{"compound": "TiPd2", "space_group": "No. 139", "method": "EAM (force field)", "remark": "doubtful: it relaxed to a cell whose proportions differ from the given one's by over 8%", "lowest Γ-point phonon frequency excluding acoustic modes (imaginary reported as negative) [cm^-1]": 158.0}
{"compound": "W3Fe", "space_group": "No. 65", "method": "SevenNet-l3i5 (machine-learned potential)", "remark": "doubtful: it relaxed to a cell whose proportions differ from the given one's by over 8%", "lowest Γ-point phonon frequency excluding acoustic modes (imaginary reported as negative) [cm^-1]": 63.73}